DFT results

Calculations on BiSb3S6 (R3m) with HSE06 hybrid DFT yield a calculated band-gap energy of 0.7 eV.

With PBE0, we obtain for HfZr2TiO8 (I-42m) a calculated band-gap energy of 5.9 eV.

With DFT (PBE), we obtain for MgZnAl4O8 (F-43m) (+1.2% biaxial strain in the (001) plane) a calculated band-gap energy of 4.3 eV.

Calculations on tetragonal Cd$_2$InSbO$_2$ (I4/mmm, #139) (pressure: 2.5 GPa) with r2SCAN meta-GGA yield a calculated band-gap energy of 0.0 eV.

With LAK, we obtain for monoclinic Ag$_2$Ni$_3$Sn$_2$ (Cm, #8) (-3% (010) biaxial strain) a calculated band-gap energy of 0.0 eV.

Calculations on cubic MnCo$_3$ (Pm$\bar{3}$m, #221) with DFT (PBE) yield a calculated band-gap energy of 0.0 eV.

With HSE06@PBE, we obtain for hexagonal GeSb$_4$Te$_7$ (P$\bar{3}$m1, #164) (+1% (0001) biaxial strain) (remark: doubtful: the step to a band edge, which was taken from another method's bands, may not hold here) a calculated band-gap energy of 0.3 eV. Experiment gives GeSb4Te7 (amorphous) an optical gap of 0.5 eV (film, optical transmission).

Calculations on tetragonal ordered Ge$_{0.125}$Si$_{0.875}$ (I$\bar{4}$2m, #121) with DFT-LDA yield a calculated band-gap energy of 0.4 eV.